DFT results

HfTi2Cr2N5 (R-3m) by DFT (PBEsol) (remark: not the ground state) -> DOS within ~0.2 eV of E_F 0.369 states/eV per atom, maximum local spin moment 1.869 μB
CoGa2 (P4/mmm) by DFT (LDA) -> mean atomic volume 14.0 Å³/atom
Nb2SnS6 (C2/m) by DFT (LDA) -> DOS within ~0.2 eV of E_F 0.450 states/eV per atom
monoclinic MoSeTe (C2/m, No. 12) by r2SCAN+D3(BJ) -> DOS within ~0.2 eV of E_F 0.276 states/eV per atom, ΔE relative to P1 -53.48 meV per atom
orthorhombic Lu2S2Te (Immm, No. 71) by DFT (r2SCAN) -> mean atomic volume 28.3 Å³/atom
hexagonal ZrRuSi (P-62m, No. 189) by LAK -> DOS within ~0.2 eV of E_F 0.422 states/eV per atom
trigonal MoPt3Si5 (P3m1, No. 156) by PBEsol+DMFT -> max. long-lived d moment (PM state) 0.342 μB, max. d-shell μ_inst 1.847 μB, effective mass enhancement 1.137
tetragonal Ti4RuFe3 (I4/mmm, No. 139), -0.75% biaxial strain in the (001) plane by DFT (r2SCAN) -> DOS within ~0.4 eV of E_F 0.308 states/eV per atom, E_strain 2.570 meV per atom, average in-plane stress (tensile positive) -3.562 GPa
cubic V3Pd (Pm-3m, No. 221) by PET-OMat-S (machine-learned potential) (remark: without LO-TO splitting) -> top zone-centre optical mode 268 cm⁻¹
orthorhombic Mg4Sn3S7 (Imm2, No. 44), at 2 GPa by r2SCANh -> calculated band gap 0.65 eV
orthorhombic TiSn3O8 (Immm, No. 71), -1% biaxial strain in the (001) plane by hybrid DFT (HSE06) -> longest Ti–neighbour distance in the first coordination sphere 1.972 Å, strain along the (001) plane normal 0.397 %
rhombohedral GaAl4P2As3 (R3m, No. 160), +3.6% shear strain between [11-20] and [0001] by hybrid DFT (HSE06) -> calculated band gap 1.85 eV
monoclinic Li4CdN2 (C2/m, No. 12) by DFT (PBEsol) (remark: doubtful: it relaxed to a cell whose proportions differ from the given one's by over 8%) -> E_form -0.33 eV atom⁻¹
orthorhombic MnFe2Pb3 (Cmmm, No. 65) by DFT (r2SCAN) -> K_0 64 GPa
monoclinic CsZnAlP2 (C2/m, No. 12) by hybrid DFT (HSE06) -> calculated band gap 2.09 eV
tetragonal Ti3Pd5 (P4/mmm, No. 123) by SOGGA -> calculated band gap 0.00 eV